DFT results

SiHCl3* → SiCl3* + H* on O-precovered Co/Si-terminated CoSi(100) (7.7 O/nm²), supercell area of 1.17 nm²; harmonic transition-state theory on optB88-vdW//rev-vdW-DF2 (remark: the same calculation in rev-vdW-DF2 missed its lab check on clean surfaces' barriers; the layer has a lower arrangement that the search missed; the surface itself rearranges; counts from the reactant's rearranged layer; the barrier may be too low, as DFT didn't follow the whole path); log10 of the reactive uptake coefficient at 300 °C, excluding site blocking by the layer: -0.1
α-quartz SiO2 (P3221), B on Si's site next to P on Si's site, in its lowest form at each charge; HSE06 (remark: its two charges lie on unlike sites or axes; not checked against measurements); transition level ε(+/0) measured from the VBM: 0.67 eV; pressure coefficient of ε(+1/0) − E_V: 90 meV/GPa; pressure dependence of the (+1/0) level depth below E_C, d(E_C − E_T)/dP: 15 meV/GPa
diamond cubic Si (Fd-3m), Au on Si's site next to interstitial C, charge -2, spin 1/2, about Cs symmetry, nucleus: Si with 4 Si at 2.34 to 2.36 Å, 3.23 Å from the atom with the most spin, mean of 2 alike; HSE06; site spin magnetisation (Voronoi-cell integration): 0.027 electrons; integrated s spin density inside the atomic PAW sphere: 0.004 electrons; p-orbital spin population in the atom's PAW sphere: 0.009 electrons; d contribution to the site's PAW-sphere spin magnetisation: 0.001 electrons
reaction Rh(acac)* + O* → Rh* + CH3C(O)2CHC(CH3)O* on Rh(111), acac: acetylacetonate; rev-vdW-DF2 (remark: this method puts whole depositions too far uphill); reaction energy with each species adsorbed separately: 1.04 eV
an isolated pair of neutral C and O atoms, lowest electronic state found, relative to the separate atoms; scalar-relativistic MP2 (remark: not checked against measurements); interaction potential at an internuclear distance of 0.25 Å: 744.0 eV; interaction potential at an internuclear distance of 0.3 Å: 507.4 eV; interaction potential at an internuclear distance of 0.35 Å: 366.0 eV; interaction potential at an internuclear distance of 0.4 Å: 269.5 eV; interaction potential at an internuclear distance of 0.45 Å: 194.2 eV; interaction potential at an internuclear distance of 0.5 Å: 136.8 eV
aluminum nitride, substitutional Ge on the N site (Ge_N), total spin moment of 1 μB in the +4 charge state and 2 μB in the +3 charge state; DD-r2SCAN (remark: one charge is never the lowest (negative U); an unsure charge correction); offset ΔQ of the potential energy curve minima for charge states +4 and +3: 5.37 amu^½ Å; maximum displacement of any atom between the q = +4 and q = +3 geometries: 0.56 angstrom
gaseous Mn(EtCp)2⁻, singlet, anion of: bis(ethylcyclopentadienyl)manganese; ωB97X-D3(BJ); Mn partial atomic charge (Hirshfeld): 0.00 e; Hirshfeld charge on each ethylcyclopentadienyl ligand: -0.50 e
HF adsorbed on Si-terminated NiSi2(111); r2SCAN+rVV10//rev-vdW-DF2 (remark: the same calculation in rev-vdW-DF2 missed its lab check on binding energies); adsorption free energy in the harmonic approximation at 200 °C and 10 Pa: 0.71 eV; adsorption free energy in the harmonic approximation at 300 °C and 10 Pa: 0.89 eV; adsorption free energy in the harmonic approximation at 400 °C and 10 Pa: 1.07 eV
nitrogen substituting for oxygen in amorphous indium gallium oxide with In:Ga = 1:1, O site, d(O–Ga) = 1.89, 1.92, 2.20 Å and d(O–In) = 2.16 Å in the defect-free cell; r2SCAN (remark: a learned potential made the glass; not checked against measurements, and a related check on crystals missed; one site in one model; includes a lasting rearrangement of the glass); transition level ε(+/-) measured from the VBM: 0.99 eV
SiClF3_ads → SiClF2_ads + F_ads on silicon-terminated tetragonal WSi2(112); r2SCAN+rVV10//rev-vdW-DF2 (remark: the same calculation in rev-vdW-DF2 missed its lab check); activation energy (E_a) relative to the adsorbed reactant state: 0.85 eV; transition-state energy relative to the gas-phase reactant: 0.54 eV
amorphous indium gallium oxide with an atomic In:Ga ratio of 1:2, Ga atom (with a share of the trapped electrons; neighbours O at 1.84, 1.84 and 1.94 Å; nearest metal In at 2.70 Å; 3.44 Å from the defect) at interstitial H (charge -1; as a hydroxyl; nearest metals In at 2.6 Å, In at 2.8 Å, Ga at 2.9 Å, Ga at 3.0 Å and Ga at 3.4 Å); r2SCAN (remark: not checked against measurements; a learned potential made the glass; metals trap two of the electrons, and in HSE06 such forms are almost never as stable as charge +1; without the cell's charged background, about 0.2 eV higher per unit of positive charge; with the core hole its sign may differ); Ga 1s XPS binding energy shift (initial-state approximation) referenced to the mean of all Ga sites in the defect-free film: 0.02 eV; initial-state chemical shift of the Ga 1s XPS binding energy from the same atom's defect-free value: 0.10 eV
the aqueous cleavage of the Si-O bond of SiF3-OSiF3 (a cluster model of SiO2) by OH⁻, 3 further explicit waters, etchant at 1 mol/L, associative path; ωB97M-V/SMD//B3LYP-D4 (remark: this method missed its lab check; the change with temperature is unreliable); overall free-energy barrier ΔG‡ (80 °C, largest climb from the reactants or any earlier minimum): 49.3 kJ mol⁻¹; per-bond log10 TST rate (rate in s⁻¹) for 1 M etchant at T = 80 °C: 5.6